Simulation summary

Q: What does TASK give for MoSeTe (space group Imm2)?
A: The calculated minimum direct energy gap is 1.303 eV.